BLYP run on Ti₄Nb₄Rh (space group I4/mmm) finished: D(E) averaged from about 0.4 eV below to about 0.4 eV above E_F = 1.377 states/eV per atom
HSE06 hybrid DFT run on LaYBi2 (space group R-3m) finished: D(E) averaged from about 0.4 eV below to about 0.4 eV above E_F = 0.107 states/eV per atom
DFT (PBEsol) run on Ba₂Pt₃Ga (space group Pmm2) finished: D(E) averaged from about 0.4 eV below to about 0.4 eV above E_F = 0.517 states/eV per atom
TM run on Sr2TiPd3As4 (space group P-4m2), Ba substituting for Sr, 25% Ba finished: D(E) averaged from about 0.4 eV below to about 0.4 eV above E_F = 0.504 states/eV per atom
SG4 run on Cu₃SbSe₄ (space group I4̄2m) finished: D(E) averaged from about 0.4 eV below to about 0.4 eV above E_F = 0.383 states/eV per atom
r2SCAN meta-GGA run on La₃Co (space group Pnma) finished: D(E) averaged from about 0.4 eV below to about 0.4 eV above E_F = 1.061 states/eV per atom
DFT (PBEsol) run on Ru₂Co₃NiAl₆ (space group Pmmm), Ga replacing Al (next to 6 Al, 4 Co, 2 Ni and 2 Ru), 1 in 12 finished: D(E) averaged from about 0.4 eV below to about 0.4 eV above E_F = 0.476 states/eV per atom, spin polarization near E_F = 0.87 %, total magnetization of the cell = 0.262 μ_B, largest atomic spin magnetic moment = 0.167 μ_B
DFT (PBEsol) run on V₂MoRu (space group P4/mmm), Ni replacing Ru, 1 in 8 finished: D(E) averaged from about 0.4 eV below to about 0.4 eV above E_F = 0.735 states/eV per atom
MGGAC run on TiAl₃ (titanium trialuminide) (space group P6₃/mmc), neutral antisite Ti on the Al sublattice, 48-atom cell finished: D(E) averaged from about 0.4 eV below to about 0.4 eV above E_F = 0.494 states/eV per atom
optB88-vdW run on Sn₃Ge₈Si₃ (space group Cm), In replacing Ge (site 5 of 8), 1 in 16 finished: D(E) averaged from about 0.4 eV below to about 0.4 eV above E_F = 0.148 states/eV per atom
rev-vdW-DF2 run on TiMoTe₄ (space group P3̄m1), Se replacing Te (site 1 of 4), 1 in 24 finished: D(E) averaged from about 0.4 eV below to about 0.4 eV above E_F = 0.422 states/eV per atom
r2SCAN meta-GGA run on Fe2CoAl (space group F-43m), Ga substituting for Al, 1 in 8 finished: D(E) averaged from about 0.4 eV below to about 0.4 eV above E_F = 0.759 states/eV per atom, spin polarization near E_F = -54.41 %, total magnetization of the cell = 49.65 μ_B, largest atomic spin magnetic moment = 2.778 μ_B
DFT-LDA run on ordered Sn₀.₂₅Si₀.₇₅ (space group P3m1), neutral Sn-site vacancy (site 2 of 3), 36-atom cell finished: D(E) averaged from about 0.4 eV below to about 0.4 eV above E_F = 0.188 states/eV per atom
r2SCAN meta-GGA run on Mg4In3 (space group P63/m), Ag substituting for Mg (next to 9 In and 3 Mg), 1 in 16 finished: D(E) averaged from about 0.4 eV below to about 0.4 eV above E_F = 0.370 states/eV per atom
HSE06 hybrid DFT run on InAlPSb (space group P3m1), Bi replacing Sb, 25% Bi finished: D(E) averaged from about 0.4 eV below to about 0.4 eV above E_F = 0.046 states/eV per atom
HSEsol run on Ti₂WMoTe₈ (space group P6̄m2), neutral Te-site vacancy (site 1 of 4), 48-atom cell finished: D(E) averaged from about 0.4 eV below to about 0.4 eV above E_F = 0.137 states/eV per atom